Computed values

MnFeInGa [Pmmm], -1% biaxial strain in the (010) plane
functional: r²SCAN
volume per atom: 15.3 Å^3/atom

AlNi5As [P4/mmm]
functional: r²SCAN
volume per atom: 11.8 Å^3/atom

Au4YMg [F-43m]
functional: HSE06
volume per atom: 20.1 Å^3/atom

NbSr2O4 [I4/mmm], uniaxial strain ε = +1% along [110]
functional: MACE-MPA-0 (machine-learned potential)
volume per atom: 15.0 Å^3/atom

SnMg2S3O [Cm]
functional: GGA-PBEsol
volume per atom: 21.3 Å^3/atom

GePTe3 [R-3], under biaxial strain of +3% in the (0001) plane
functional: LDA
volume per atom: 27.4 Å^3/atom

Al3GaP3As [Amm2]
functional: GFN1-xTB (tight binding)
volume per atom: 21.7 Å^3/atom

Sr2Fe2OS2Br2 [I4/mmm]
functional: r2SCAN+rVV10
volume per atom: 20.1 Å^3/atom